Computed values

| crystal | case | functional | remark | q (stable for all E_F in the 1L-MoS2 gap) [e] |
|---|---|---|---|---|
| interstitial H near the interface of amorphous Al2O3 on monolayer MoS2 | 0.4 Å into the amorphous Al2O3 from interface 1, bonded to 1 O at charge +1, bonded to 1 S at charge -1 | r²SCAN+rVV10 | one site in one model; shallow levels aren't counted | 1 |
| missing oxygen atom with 2 added hydrogen atoms near the monolayer-MoS2/amorphous-HfO2 interface | 1.1 Å from interface 1 on the amorphous HfO2 side | HSE06+D3(BJ) | one site in one model; shallow levels aren't counted; the passivant doesn't stay bonded at the defect; the defect moves or rebonds away from this site | 4 |